When rubidium germanium trichloride in P21/m is calculated with r2SCAN+rVV10, the net spin moment is 0.00 Bohr magnetons per atom.

When LiSrAs in P-6m2 is calculated with r2SCAN+rVV10, the net spin moment is 0.00 Bohr magnetons per atom.

We ran DFT (r2SCAN) on CaSmAlGeO6 in Pc (remark: 4f moments left out) and found that its net spin moment is 0.00 Bohr magnetons per atom.

We ran DFT (r2SCAN) on NdTbGaAlO6 in P-1 (remark: 4f moments left out) and found that its net spin moment is 0.00 Bohr magnetons per atom.

When Zr6TlAl6C9Sb2 in P-3m1 is calculated with DFT (r2SCAN), the net spin moment is 0.00 Bohr magnetons per atom.

When CoTeSe in Pbca is calculated with DFT (r2SCAN), the net spin moment is 0.33 Bohr magnetons per atom.

When MnCoSn in P4/nmm is calculated with DFT (r2SCAN) (remark: the magnetic order is undecided), the net spin moment is 1.62 Bohr magnetons per atom. Measurements on MnCoSn (Ni2In type, P63/mmc) find a saturation moment per atom of 0.7 μB.

When MnRh2ZnSb in P4/nmm is calculated with DFT (r2SCAN) (remark: the magnetic order is undecided), the net spin moment is 0.92 Bohr magnetons per atom.

We ran DFT (r2SCAN) on Zr35TaReAl17C18 in P3m1 (remark: the magnetic order is undecided) and found that its net spin moment is 0.01 Bohr magnetons per atom.

When Mn2Ga3Se6 in C2/m is calculated with r2SCAN+rVV10, the net spin moment is 0.00 Bohr magnetons per atom.

We ran DFT (r2SCAN) on Al2TeO6 in P321 and found that its net spin moment is 0.00 Bohr magnetons per atom.

We ran DFT (r2SCAN) on Y2CoOs3Si4 in P42/nnm and found that its net spin moment is 0.00 Bohr magnetons per atom.

We ran r2SCAN+U on CoSc2O4 in Pnma and found that its net spin moment is 0.00 Bohr magnetons per atom.

When YIr(CN)4 in I4/m is calculated with DFT (r2SCAN), the net spin moment is 0.00 Bohr magnetons per atom.

When trisodium orthovanadate in I-42m is calculated with r2SCAN+U, the net spin moment is 0.00 Bohr magnetons per atom.

We ran DFT (r2SCAN) on Ta5Nb3C4 in Pm and found that its net spin moment is 0.00 Bohr magnetons per atom.